Calculated properties

Within PBEsol, monoclinic CdI₂Cl (C2, #5) is found to have a mean electron mass of 0.70 m_e.

Within PBEsol, monoclinic Sc₆AsP₂S₃ (C2/m, #12) is found to have a volume of 17.9 Å³/atom.

Within PBEsol, hexagonal Hf₄GaAlN₂ (P-6m2, #187) (keeping the Ti₄GaAlN₂ lattice) is found to have a phonon-limited resistivity at 300 K of 16.5 μΩ cm.

tetragonal TaWGeSi₃ (P4mm, #99) (-0.8% biaxial strain parallel to (100)) was studied in PET-MAD-S 1.6 (machine-learned potential) (remark: without LO-TO splitting), where its top optical phonon equals 370 cm-1.

ZnZr3N (Pmmm) was studied in PBEsol, where its density of states within about 0.2 eV of the Fermi level equals 0.627 states/eV per atom, its Drude plasma energy (mean over directions) equals 3.643 eV and its resistivity times mean free path, ρλ (mean over directions) equals 14.54 10⁻¹⁶ Ω m².

Within vdW-DF2, monoclinic Mg₅NbO₆ (C2/m, #12) (remark: doubtful: a missing or small moment may come from starting with too little spin, or none) is found to have an energy of formation of -2.68 eV/atom.

cubic MnGa₄ (Im-3m, #229) (+2% biaxial strain parallel to (001)) was studied in r²SCAN, where its net moment equals 0.00 μB/atom.

Within optPBE-vdW, hexagonal Sc₂SbSe (P-6m2, #187) is found to have a density of states within about 0.2 eV of the Fermi level of 0.507 states/eV per atom and a mean Fermi velocity of 3.932 10⁵ m/s.